Q: What does r²SCAN+rVV10 give for perovskite-type CaTiO3 in which barium replaces 1 of the calcium atoms and zirconium replaces 1 of the titanium atoms in 8 formula units (single quasirandom supercell with P1 symmetry at zero stress) (remark: not checked against measurements)?
A: The O-projected weight of the valence band edge is 0.98, the Ti contribution to the conduction band minimum is 0.90 and the O contribution to the conduction band minimum is 0.07.

Task: estimate the rev-vdW-DF2 result for the reaction IrF6* → IrF5* + F* on Al/Ir-terminated IrAl(110) precovered with 9.8 F per nm² (1.02 nm² cell) (remark: the layer has a lower arrangement that the search missed; the saddle has no imaginary mode on a rigid slab; the surface itself rearranges; the layer rearranges into a lower form than its reference; the search may have missed a lower arrangement of the layer; may include a further rebuilding of the surface).
Answer: iridium-fluorine distance in the activated complex (bond being broken) 2.51 Å, transition-state net Bader charge of the adsorbate -2.32 e and zero-point vibrational energy correction to the forward reaction barrier -0.01 eV

Task: estimate the one-shot HSE06 on r²SCAN+rVV10 orbitals and geometries result for free-standing TiO2 in the rutile structure (P42/mnm, (110) slab, thickness = 6 cation layers) (2×1 supercell, non-passivated, 2 Gd_Ti and 1 V_O in each 38 Å² cell, dopants placed in the interior (middle) layers) (remark: not checked against measurements).
Answer: solution energy (taking up bixbyite Gd2O3 and giving off rutile TiO2) 0.647 eV per Gd

Task: estimate the r2SCAN meta-GGA result for a Ga dangling bond (backed by three N) near the interface of SiO2 on the polar faces of Al0.25Ga0.75N (0.6 Å into the Al0.25Ga0.75N from interface 1, the metal face, (0001), of Al0.25Ga0.75N against SiO2, total charge 0, reaction: among the atoms of Ga-H + HCl, a step that breaks Ga-O, Ga-H and Cl-H and forms Al-Cl and H-H) (remark: one path at one site in one model; a more direct path may be much lower; an end point may not be fully relaxed; may include a change elsewhere in the stack; more than one step, with one saddle converged; the path dips below its end; only H's modes are counted, with one too many at the saddle; not checked against measurements).
Answer: ZPE correction to the forward barrier (H) -0.013 eV, zero-point energy of the transition state minus that of the reactant state, with deuterium -0.009 eV, ΔZPE of the reverse barrier with hydrogen 0.033 eV, ΔE_ZPE,rev (D) 0.023 eV, ZPE(final state) − ZPE(initial state), H isotope -0.045 eV and reaction-energy shift from zero-point motion for ²H -0.032 eV

Task: estimate the RPBE//r²SCAN+rVV10 result for the reaction Cl* + H* → HCl(g) (recombinative desorption) at two bonded surface atoms (In-Cl and As-H) on otherwise clean InAs(110) surface (slab model with a 1.57 nm² lateral cell) (remark: not checked against measurements).
Answer: net reaction energy to the desorbed, separated products 0.68 eV, reaction energy to the adsorbed products, before desorption 0.74 eV and desorption energy of the gas-phase product -0.06 eV

Q: What does r²SCAN+rVV10 give for the clean TiO2-terminated tetragonal SrTiO3(001) surface after substitution of 5.0 O nm⁻² by 2 F each (periodic surface cell, 1.21 nm² in area) (remark: a rebuilt layer, which a real surface needn't reach; the slab may be too thin)?
A: The modification-induced vacuum level shift, measured against the potential deep inside the slab is 0.68 eV.

Q: What does r2SCAN meta-GGA give for an O atom (neighbours Ga at 1.89 Å (which has 5 O), Ga at 1.96 Å (5 O), In at 2.33 Å (5 O), In at 2.64 Å (6 O); 2.73 Å from the defect) at interstitial H (charge -1; as H on metal; nearest metals In at 1.9 Å, In at 2.2 Å, In at 2.7 Å, In at 2.8 Å and Ga at 2.9 Å) in non-crystalline In–Ga–Zn oxide with [In]:[Ga]:[Zn] = 3:2:1 (remark: not checked against measurements; a learned potential made the glass; usually not the lowest form at this charge; without the cell's charged background, about 0.2 eV higher per unit of positive charge; with the core hole its sign may differ)?
A: The ΔEB(O 1s, initial state) with respect to the pristine-film O average is -0.08 eV and the initial-state O 1s core-level shift (CLS) from the same atom's binding energy in the pristine structure is 0.46 eV.

Task: estimate the r2SCAN meta-GGA result for a C–C defect pair (C_O–C_O) in monoclinic ZrO2 (P21/c, No. 14) (0 charge state, on two oxygen sites, the first with 4 zirconium neighbors at 2.15–2.27 Å, the second with 3 at 2.05–2.16 Å) (remark: such values missed their lab check, which had only other elements).
Answer: initial-state Zr 3d core-level binding-energy shift relative to the perfect crystal, averaged over 2 atoms 2.1 Å from the defect center -1.10 eV, initial-state Zr 3d core-level binding energy shift relative to the pristine crystal for an atom 2.8 Å from the defect center 0.16 eV, initial-state Zr 3d ΔBE referenced to the defect-free host (1 atom, distance to defect center 3.1 Å, algebraic minimum over 2 nonequivalent sites at that distance) 0.15 eV and initial-state ΔEB(Zr 3d) w.r.t. perfect crystal (one atom at r = 3.1 Å from defect center, higher-valued of 2 site types at this r) 0.32 eV

Task: estimate the r2SCAN meta-GGA result for a S–vacancy defect pair (S_N–v_N) in AlN (net charge -2 e) (remark: leaves out electrons in basins with no nucleus).
Answer: Bader effective charge of an individual Al atom at a distance of 3.4 Å from the defect center 2.40 e, Bader effective charge of an individual N atom at a distance of 3.4 Å from the defect center -2.42 e, Bader effective charge of an individual Al atom at a distance of 3.6 Å from the defect center 2.37 e, Bader effective charge of an individual N atom at a distance of 4.0 Å from the defect center -2.41 e, Bader effective charge of an individual N atom at a distance of 4.1 Å from the defect center -2.42 e and Bader effective charge of an individual N atom at a distance of 4.2 Å from the defect center -2.43 e

Q: What does RPBE give for an oxygen vacancy close to the Ge(001)–GeO2 interface in structural model 2 (1.5 Å into the Ge from interface 1, total charge 0, reaction: Ge-Ge + H2 → Ge-H + H-Ge) (remark: one path at one site in one model; the products have a lower arrangement; not checked against measurements)?
A: The barrier height for the reverse reaction is 1.13 eV and the reaction energy is 1.32 eV.

Q: What does r2SCAN meta-GGA give for an O atom (bonded to 4 In; 3.27 Å from the defect) at an O vacancy (charge +2; the missing O was bonded to 4 In; nearest metals In at 2.1 Å, In at 2.1 Å, In at 2.6 Å, In at 3.0 Å and In at 3.5 Å) in amorphous-phase In2O3 (remark: such values missed their lab check; a learned potential made the glass)?
A: The C_Q (e²qQ/h) of ¹⁷O is 2.37 MHz and the EFG tensor asymmetry is 0.76.

Q: What does RPBE give for a 5-atom Re cluster on Ag(111) (lowest form found, unreacted with the surface) (remark: the same calculation in r2SCAN+rVV10 missed its lab check; rests on an intact structure that is metastable against reacting with the surface)?
A: The binding energy per atom relative to isolated adatoms (positive = bound) is 2.87 eV, the detachment energy of one atom to an isolated adatom is 3.86 eV, the formation energy per atom with respect to bulk metal is 2.73 eV, the per-atom atomisation energy of the adsorbed cluster into gas-phase atoms, leaving the clean slab is 4.31 eV and the dissociation energy into adsorbed 3-atom and 2-atom clusters is 4.83 eV.

Q: What does LDA on PBEsol geometries give for Ta randomly substituted for Al in cubic AlNi (Pm-3m, No. 221) (11.8 per 100 lattice sites, i.e. 24% of the Al sublattice, ferromagnetic initialization)?
A: The g(EF), electronic density of states per atom at the Fermi level is 0.55 states/(eV atom).

Task: estimate the LAK on r²SCAN geometries result for an O atom (neighbours Ga at 1.90 Å (which has 4 O), In at 2.23 Å (5 O), In at 2.26 Å (6 O), In at 2.28 Å (6 O); 3.59 Å from the defect) at an O vacancy with one H 4.2 Å away (charge -1; as H on metal; the missing O was bonded to 1 In and 2 Ga; the metals nearest to the vacant site are Zn at 1.7 Å, In at 1.8 Å, In at 2.3 Å, In at 2.4 Å and Ga at 3.5 Å) in non-crystalline In–Ga–Zn oxide with [In]:[Ga]:[Zn] = 4:1:1 (remark: such values missed their lab check; a learned potential made the glass; metals trap two of the electrons, and in HSE06 such forms are almost never as stable as charge +1).
Answer: C_Q (e²qQ/h) of ¹⁷O 2.04 MHz and EFG tensor asymmetry 0.17

Task: estimate the HSE06 on r²SCAN geometries result for an In atom (bonded to 6 O; 2.76 Å from the defect) at interstitial H (charge +1; as a hydroxyl; nearest metals Ga at 2.2 Å, Zn at 2.4 Å, Ga at 2.7 Å, In at 2.8 Å and In at 2.9 Å) in non-crystalline In–Ga–Zn oxide with [In]:[Ga]:[Zn] = 1:4:1 (remark: such values missed their lab check, which had only other elements; a learned potential made the glass).
Answer: ¹¹⁵In C_Q 134 MHz

Task: estimate the harmonic transition-state theory on optB88-vdW//rev-vdW-DF2 result for the reaction Rh(EtCp)(cod)* → Rh(cyclo[CH2CH2CHCHCH2CHCHCH])(EtCp)* + H* on Rh(211) precovered with 1.1 (EtCp) per nm² (1.78 nm² cell, cod: 1,5-cyclooctadiene) (remark: the same calculation in rev-vdW-DF2 missed its lab check on clean surfaces' barriers; an adsorbate's ring lies on the surface, and has nearly left its metal; may be too fast, as any rise to the separated fragments isn't counted).
Answer: log₁₀ of the forward rate constant kf (s⁻¹) at 200 °C 3.3, log₁₀ of the forward rate constant kf (s⁻¹) at 300 °C 4.9 and log₁₀ of the forward rate constant kf (s⁻¹) at 400 °C 6.1

Task: estimate the rev-vdW-DF2//r²SCAN+rVV10 result for the reaction PH2C(CH3)3(g) → PHC(CH3)3* + H* (dissociative adsorption; PHC(CH3)3 goes to the As atom and H to the Ga atom) at two top atoms that face each other across a trough (bare Ga and bare As) on bare GaAs(110) (slab model with a 1.35 nm² lateral cell) (remark: r2SCAN+rVV10 missed its lab check on barriers; a higher saddle may lie on the way).
Answer: Ea (relative to the adsorbed state) 1.16 eV, ΔETS with reactants at infinite separation as reference 0.16 eV and activation energy for the back reaction 0.29 eV

Task: estimate the r2SCAN meta-GGA result for a Zn dopant on a Si site (Zn_Si) in 3C-SiC (spin-polarized, total moment 1 μB at charge state -1 and 0 μB at charge state -2) (remark: from an extrapolated curve; such barriers missed their lab check, and real ones can be far lower).
Answer: Marcus barrier for electron capture in charge state -1 0.11 eV, classical thermal barrier for hole capture from the 1D configuration-coordinate model, starting charge state -2 0.56 eV and hole capture barrier from Marcus theory (initial charge state -2) 0.45 eV

Task: estimate the ωB97M(2) with measured sublimation enthalpies result for the reaction IrF6(g) + Zn(C2H5)2(g) → Ir(s) + Zn(g) + 2 C2H2(g) + 6 HF(g) (remark: the same calculation in ωB97M-V missed its lab check).
Answer: ΔH_rxn(298 K) -1.17 eV

Task: estimate the HSE06 ΔSCF on r²SCAN geometries result for a Ca–vacancy defect pair (Ca_Ga–v_O) in beta-Ga2O3 (C2/m, No. 12) (charge +1, on the Ga site with 4 O at 1.84 to 1.87 Å, the O site with 3 Ga at 1.84 to 1.94 Å and the Ga site with 6 O at 1.94 to 2.07 Å, atom: Ga with 5 O at 1.83 to 2.31 Å, part of the defect) (remark: such values missed their lab check, which had only other elements).
Answer: Ga 2p core-level binding energy shift relative to the average over Ga sites in the perfect crystal 1.03 eV

Q: What does ωB97M-V/SMD//B3LYP-D4 give for Si–N bond scission by aqueous HF/HCl in the SiN_x model cluster Si(NHSiH3)F2-NHSiH3 (reactants plus 3 explicit H2O, preformed etchant complex conc. 1 M, associative mechanism) (remark: this method missed its lab check)?
A: The free energy of the pre-reaction complex with respect to the isolated reactants at 25 °C is 28.3 kJ/mol, the G(TS1) − G(separated reactants) for Si–F bond formation with H transfer at 25 °C is 39.7 kJ/mol, the G(first intermediate, adduct) − G(separated reactants) at 25 °C is -17.0 kJ/mol, the Gibbs free energy of the second intermediate (adduct) relative to the separated reactants at 25 °C is -16.7 kJ/mol, the Gibbs free energy of TS2 (2 H transfers) relative to the separated reactants at 25 °C is -1.1 kJ/mol and the ΔG(separated reactants → adduct IM3) at 25 °C is -15.2 kJ/mol.

Task: estimate the r²SCAN+rVV10 on r²SCAN geometries result for the recoil ejection of AlBr from the surface of initially adsorbate-free Al(110) slab with Br added at an areal density of 1.1 nm⁻² (T = 0 K, supercell area 0.90 nm², outward normal recoil of the whole AlBr species, with its Al atom 2.32 Å deeper than the topmost atom and 7 Al–Al bonds to the surface) (remark: the same calculation in r2SCAN missed its lab check on differences between elements' cohesive energies).
Answer: unrelaxed removal energy of neutral AlBr (all atoms fixed) 2.70 eV

Task: estimate the ωB97M-V//ωB97X-D3(BJ) result for dissociative electron ionization of gas-phase Pt(CO)2(py) in which the charge goes to the released pyridine, with neutral Pt(CO)2 and 2 outgoing electrons (py: pyridine) (remark: not checked against measurements).
Answer: thermochemical threshold at 0 K 9.69 eV

Q: What does r2SCAN meta-GGA give for a recoiling Al atom in AlAs (F-43m) (bonded to 4 As, 144-atom cell at 0 K, kicked about 3° off [110], 38° from pointing at a bonded neighbour, on a line that passes 0.2 Å from the Al atom 4.0 Å ahead, one trajectory after a recoil of 11.9 eV) (remark: not checked against measurements)?
A: The maximum potential energy along the trajectory relative to the perfect crystal is 10.62 eV.

Task: estimate the DD-PBE0 result for Cl interstitial in amorphous In-Ga-Zn-O (In:Ga:Zn = 2:1:1) (site-averaged) (remark: a learned potential made the glass; not checked against measurements; a lower hop is often missed; one hop doesn't show how mobile it is; the sites that gave a value needn't be typical).
Answer: lowest energy barrier for one Cl jump between sites at charge state -1 1.65 eV

Q: What does LC-ωPBE-D3(BJ)/SMD//B3LYP-D4 give for Si–O bond cleavage by aqueous H2PO4⁻ in the low-k organosilicate cluster model Si(CH3)2(OH)-OSiH3 (associative attack at 1 molar etchant, with 3 more water molecules included explicitly) (remark: this method missed its lab check)?
A: The ΔG‡ at 25 °C (maximum rise in G from the reactants or any prior minimum) is 98.2 kJ/mol and the log10 of the reaction rate per bond in 1/s from the Eyring equation at 25 °C with 1 M etchant is -4.4.

Task: estimate the ωB97X-D3(BJ) result for the vapor-phase protolysis Ir(cod)Cp + N2H4 -> Ir(NH2NH)(cod) + CpH (cod: 1,5-cyclooctadiene).
Answer: ΔS_rxn at 298 K and 1 bar 11.5 J/(mol K) and ΔZPE_rxn -4.5 kJ/mol

Task: estimate the DD-PBE0 on HSE06 geometries result for interstitial Mg in diamond cubic Si (Fd-3m) (charge +1, spin 1/2, about Td symmetry, nucleus: Si with 4 Si at 2.34 to 2.35 Å, 4.84 Å from the atom with the most spin, mean of 4 alike) (remark: probably depends on the cell's size; sensitive to the k-mesh; the isotropic part lacks core polarization).
Answer: ²⁹Si isotropic hyperfine coupling constant -59.1 MHz and silicon-29 dipolar hyperfine coupling constant (A∥ − A_iso)/2 -2.12 MHz

Q: What does HSE06 ΔSCF on r²SCAN+rVV10 geometries give for a surface Cu atom (bonded to O; 1.1 Å below the adsorbate-free surface's top heavy atom; one of 4 alike) beside reacted 1,3-dimethylimidazol-2-ylidene (turned into C5H8N2O (with O from the slab, with no bond to the surface)) on bare (111) face of Cu2O (θ = 0.81 nm⁻²) (remark: its lab check passed, but had no case like this; another termination may be more stable; the surface is metastable, as it has a lower form; includes a rearrangement of the slab; its calibration, in a metal, may not carry over; other products may be lower; less sure for a transition metal in a compound)?
A: The binding energy Eb of the copper 2p3/2 level with respect to the vacuum level of the surface without adsorbates (calibrated to one measured line) is 937.66 eV.

Q: What does r2SCAN meta-GGA give for a Ga atom (bonded to 4 O; 3.07 Å from the defect) at an O vacancy holding one H (charge +1; as H on metal; the missing O was bonded to 3 Ga; nearest metals Ga at 1.9 Å, Ga at 2.1 Å, Ga at 2.4 Å, Ga at 3.4 Å and Ga at 3.6 Å) in amorphous In-Ga oxide (In:Ga = 1:5) (remark: not checked against measurements; a learned potential made the glass; includes a lasting rearrangement of the glass; without the cell's charged background, about 0.2 eV higher per unit of positive charge; with the core hole its sign may differ)?
A: The ΔEB(Ga 1s, initial state) with respect to the pristine-film Ga average is -0.32 eV and the initial-state Ga 1s core-level shift (CLS) from the same atom's binding energy in the pristine structure is 0.16 eV.

Task: estimate the DD-PBE0 on HSE06 geometries result for Ru at an interstitial site (Ru_i) in GaN (charge +1, spin 1/2, about Cs symmetry, nucleus: Ru with 6 N at 2.21 to 2.50 Å and 6 Ga at 2.28 to 2.69 Å, part of the defect and with the most spin) (remark: this charge is never the stable one).
Answer: N↑ − N↓ in the atom's Voronoi cell 0.719 electrons

Q: What does ωB97M-V/SMD//B3LYP-D4 give for the third transition state in the aqueous cleavage of the Si-Si bond of Si(SiH3)F2-SiH3 (a cluster model of silicon) by F⁻ (4 further explicit waters, etchant at 1 mol/L, associative path; at this point: Si-O forms and 2 H transfers)?
A: The intrinsic atomic orbital (IAO) charge on the Si center is 1.65 e, the IAO partial charge of the leaving silicon atom is -0.08 e and the Wiberg bond index of the forming Si–O bond is 0.38.